First-principles data

Crystal & Symmetry & Case & Method & Remark & Electron work function [eV] \\
\hline
Nb2CSSe & - & neutral point defect V_S in a sheet, supercell size: 35 atoms & MVS & doubtful & 5.45 \\
Ti3Co2Cu & - & slab model of the (110) surface, about 8 Å thick, with ruthenium in place of the outermost cobalt & PBEsol & - & 4.34 \\
tetragonal Ti2CuH2(100) slab & #139 & 4.7 Å thick & optB88-vdW & - & 3.78 \\
TiPtSe4 & - & Ta substituting for Ti in a sheet, 1 in 6 & vdW-DF-cx & - & 4.72 \\
CaAu2GaAl & - & slab model of the (100) surface, about 8 Å thick, with indium in place of the outermost aluminum & PBEsol & - & 4.04 \\
rhombohedral V2S3 (vanadium(III) sulfide) & #167 & (10-11) surface plane, 4.6 Å thick & TM & - & 5.05 \\
cubic LaIrGe(001) slab & #198 & 9.7 Å thick & PBEsol & - & 3.55 \\
orthorhombic ZrSb(010) slab & #63 & 15.6 Å thick & r²SCAN & - & 4.56 \\
rhombohedral InSbGeTe4 & #160 & isolated sheet, 2 monolayers & LDA & doubtful & 4.57 \\
tetragonal MnPt7Si2(100) slab & #139 & 5.9 Å thick & LDA & not the ground state & 5.30 \\
tetragonal TiNb2Cu(110) slab & #99 & 9.2 Å thick & optB88-vdW & - & 4.15 \\
orthorhombic Rh4Pd(001) slab & #71 & 6.7 Å thick & r2SCAN+D3(BJ) & - & 4.61 \\
trigonal MnRh3Ga2(11-20) slab & #164 & 4.2 Å thick & HSEsol & doubtful & 4.75 \\
tetragonal TaCoNi2(100) slab & #119 & 9.1 Å thick & LDA & - & 4.76 \\
monoclinic Y5HfN6(010) slab & #12 & 5.1 Å thick & r²SCAN & - & 2.27 \\
monoclinic Hf3PTe3(010) slab & #11 & 5.7 Å thick & PBEsol & - & 4.41 \\
SrNiCu2 & R-3m & (10-10) surface, 5.9 Å film & WC & - & 2.88 \\
AuCu2Zn & - & slab model of the (110) surface, ~9 Å thick ({101} of the parent tetragonal lattice), outermost Au replaced by Cd & HSEsol & doubtful & 4.56 \\
tetragonal Ti2FeCoSb2(110) slab & #122 & 8.3 Å thick & GAM & - & 4.00 \\
monoclinic Fe5Sn(100) slab & #12 & 14.3 Å thick & PBEsol & - & 4.17 \\
V2CrMn & Fm-3m & (110) surface, 4.0 Å film & HSE06 & - & 4.58 \\
hexagonal La3RhAl3Sn2(10-10) slab & #189 & 6.4 Å thick & r2SCAN+SOC & - & 3.35 \\
VPt3 & - & slab model of the (001) surface, thickness ≈ 9 Å, indexed as {0001} in the underlying hexagonal cell, Pd substituted for the outermost Pt & HSE06 & doubtful & 4.56 \\
orthorhombic NbW2Mo4(100) slab & #69 & 7.9 Å thick & vdW-DF-cx & - & 3.71 \\